Computed values

Task: estimate the r²SCAN+rVV10 result for HfCl4 adsorbed on a full inhibitor layer of aniline (bound by aniline + NH2* → C6H6N* + NH3; 3.8 per nm²), less one molecule per cell, on aminated monoclinic HfO2(001) with 3.8 × 10¹⁴ cm⁻² bridging NH2 and 3.8 × 10¹⁴ cm⁻² bridging OH (lateral cell area: 1.06 nm²) (remark: not checked against measurements; the slab has a lower form).
Answer: molecular adsorption energy (negative if bound) -1.96 eV

Task: estimate the optB88-vdW//r²SCAN+rVV10 result for the reaction Ru(PhEt)(Et-chd) → Ru(PhEt)* + Et-chd (with further changes of bonds; Ru(PhEt)(Et-chd) = (1-ethyl-1,4-cyclohexadiene)(ethylbenzene)ruthenium) on TiN(111) with a full monolayer of O at the next-layer N lattice sites and 1/3 ML H bonded to O (lateral cell area: 0.93 nm²) (remark: r2SCAN+rVV10 missed its lab check on barriers; from a constrained structure, not a true saddle).
Answer: transition-state energy (relative to the separated reactants) -0.30 eV

Q: What does transition-state theory on optB88-vdW//r²SCAN+rVV10 give for the reaction Mo(PhEt)(PhEt·H)* + H2 → Mo(PhEt·H)(H2)* + PhEt (with the co-reactant's H-H bond parted) on methylated amorphous SiO2 (a model of SiOCH), with 2.8 Si-CH3 and 1.4 OH per nm², carrying the product of O-H* + Mo(PhEt)2 → O-Mo(PhEt)(PhEt·H)* (at a gas pressure of 10 Pa, in a 1.45 nm² simulation cell) (remark: not checked against measurements; a lower path may exist; an approximate top, which may be no true saddle; its electronic state is in doubt; one patch of a glass that a learned potential made; the precursor's own reaction is doubtful; the slab may have a lower form; with estimated vibrations)?
A: The log10 of the net rate per site in s⁻¹, ignoring competing reactions (150 °C) is -11.4, the log10 of the net rate per site in s⁻¹, ignoring competing reactions (250 °C) is -8.7, the log10 of the net rate per site in s⁻¹, ignoring competing reactions (350 °C) is -6.8 and the log10 of the net rate per site in s⁻¹, ignoring competing reactions (450 °C) is -5.5.

Q: What does r²SCAN+rVV10 give for the reaction Hf(NMe2)4 → HfC8H24N4(H)* (in which its N bonds to the surface's H, with what it took from the surface in brackets; Hf(NMe2)4 = tetrakis(dimethylamido)hafnium) on Ru(0001), with a full layer of H in fcc hollows (1.01 nm² cell)?
A: The Bader charge of the reacting Ru atom at the transition state is 0.20 e, the Bader charge of the reacting H atom at the transition state is 0.02 e, the Bader charge of the reacting Hf atom at the transition state is 2.39 e and the Bader charge of the reacting N atom at the transition state is -1.17 e.

Task: estimate the rev-vdW-DF2//r²SCAN+rVV10 result for bis(ethylcyclopentadienyl)ruthenium adsorbed on a full inhibitor layer of butanethiol (bound by BuSH → C4H9S* + ½ H2; 5.3 per nm²), less one molecule per cell, on (110) face of tungsten with a half monolayer of atomic oxygen adsorbed in threefold hollow positions (2×1 periodicity) (lateral cell area: 1.70 nm²) (remark: not checked against measurements; the reference layer relaxed to a lower form).
Answer: molecular adsorption energy (negative if bound) -0.65 eV